Fr3AlCl6 (space group C2/m) | r2SCAN+rVV10 | density ρ: 4.51 g/cm^3
ZnInSnN3 (space group C222) | r2SCAN | density ρ: 6.66 g/cm^3 | energy relative to competing phases: 20 meV/atom | E_coh: 3.66 eV/atom
Cd2HfF8 (space group I-42m) | r2SCAN+rVV10 | density ρ: 6.36 g/cm^3 | energy relative to competing phases: 16 meV/atom | E_coh: 4.73 eV/atom
Li2MgGe (space group P4/mmm) | r2SCAN | density ρ: 2.77 g/cm^3 | E_coh: 2.53 eV/atom | total DOS at the Fermi energy: 0.15 per eV per atom
cubic CsK2Sb | r2SCAN+rVV10 | density ρ: 3.54 g/cm^3 | energy relative to competing phases: -37 meV/atom | E_coh: 1.95 eV/atom
CsKPtTe2 (space group Cmcm) | optB86b-vdW | density ρ: 5.71 g/cm^3 | energy relative to competing phases: 142 meV/atom
Th2PtSi3 (space group P6/mmm) | r2SCAN | density ρ: 9.82 g/cm^3 | energy relative to competing phases: 33 meV/atom | E_coh: 6.28 eV/atom | total DOS at the Fermi energy: 0.48 per eV per atom
TiCrBeB2 (space group P42/mnm), ISPIN = 1 | r2SCAN | density ρ: 4.77 g/cm^3 | E_coh: 5.35 eV/atom | total DOS at the Fermi energy: 0.564 per eV per atom
MnMoBr6 (space group R-3) | r2SCAN+U+rVV10 | density ρ: 4.91 g/cm^3 | energy relative to competing phases: 100 meV/atom | total DOS at the Fermi energy: 0.55 per eV per atom
RaAl2Se4 (space group I422) | r2SCAN+rVV10 | density ρ: 4.74 g/cm^3 | energy relative to competing phases: 7 meV/atom | E_coh: 4.34 eV/atom
K2ZnF4 (space group I-42m) | r2SCAN+U | density ρ: 2.20 g/cm^3
Sc8Ru4Rh3 (space group Pm-3m) | r2SCAN | density ρ: 6.85 g/cm^3 | E_coh: 5.67 eV/atom | total DOS at the Fermi energy: 0.47 per eV per atom